First-principles data

Task: estimate the DD-RSH-CAM result for O4SiZr (I41/amd).
Answer: computed widest DOS gap near the Fermi level E_F 8.235 eV and computed HOMO-LUMO energy gap ΔE_HL 8.235 eV
Experiment gives O4SiZr (I41/amd) a band gap of 6.5 eV (body-centred tetragonal, approximate).